{"formula": "clean (001) surface of monoclinic ZrO2", "case": "ordered monolayer of the amine C4H11N (R-NH2 → RNH2*, R = butyl)", "xc": "r2SCAN+rVV10 on rev-vdW-DF2 geometries", "remark": "this kind of calculation missed its lab check; at one density or more, includes a rearrangement of the surface", "most favorable packing density by energy per molecule (2.48 or 3.73) [molecules/nm²]": 2.48}
{"formula": "bare Ta(110) surface", "case": "ordered monolayer of the phosphonic acid C2H7O3P (R-PO(OH)2 → RPO3H* + ½ H2, R = ethyl)", "xc": "BEEF-vdW on rev-vdW-DF2 geometries", "remark": "this kind of calculation missed its lab check", "grafting density σ with minimum energy per molecule (σ = 3.72, 4.35 or 5.21) [molecules/nm²]": 4.35}